Calculated properties

AuSnSr$_2$ [P4/mmm, #123]
functional: r²SCAN
volume per atom: 30.1 Å³ per atom